Calculated properties

Calculations on Sc₅Co(1 0 0) (C2/m, No. 12) (10.1 Å film) with HSEsol yield a calculated band gap of 0.00 eV.
Calculations on Sc6Pd2GaSn3 (I4mm) with r2SCAN yield a calculated band gap of 0.00 eV.